Computed values

compound  symmetry  system  theory  remark  result  measured
ZnN2O6  Pa-3  Ga substituting for Zn, 1 in 4  RPBE  doubtful: it includes the strain energy of another functional's geometry  substitution energy E_sub 1.89 eV  -
Ga₂AlAsSb₂  P3m1, #156  Si replacing Al, 1-in-4 replacement  vdW-DF  doubtful: it includes the strain energy of another functional's geometry  substitution energy E_sub 1.46 eV  -
orthorhombic tridymite (SiO₂)  C222₁, #20  (1 1 0) surface, 4.3-Å-thick slab  DFT-r2SCAN  doubtful: it includes the strain energy of another functional's geometry  surface formation energy 0.65 J/m2  SiO2 (amorphous, fused silica): mean surface energy 0.3 J/m² (approximate, solid-vapour)
Sc₃CuS₃Se₂  P-62m, #189  -  HSEsol  -  calculated bandgap 2.34 eV  -